First-principles data

1. ZrTe5 (Cmcm), +0.75% uniaxial strain along [001]: rev-vdW-DF2 volume 33.8 Å³/atom
2. BaRu2Ga5 (Immm, #71), +0.5% biaxial strain parallel to (001): DFT-r2SCAN volume 21.1 Å³/atom